[PBEsol] Mo (molybdenum) (No. 229), zinc replacing molybdenum at the 71-degree mixed (1/2)⟨111⟩ dislocation, Burgers vector 1/2⟨111⟩, line along ⟨111⟩, glide plane (110), one defect per 8.1 Å of line: Zn nearest-neighbour distance in bulk = 2.74 Å, net charge on the zinc atom from Löwdin population analysis, in the bulk = 1.06 e